{"formula": "fluorinated rutile SnO₂(110) slab with 9.3 surface F per nm²", "case": "ligand transfer F* + AlCl2(CH3) → Cl* + AlFCl(CH3), which hands Cl to a top Sn atom (originally bonded to 5 O and 1 F), 1.29 nm^2 surface supercell", "xc": "r2SCAN+rVV10", "remark": "sensitive to the slab's thickness; the product has a lower form", "length of the newly formed Cl-Sn bond in the product [Å]": 2.31}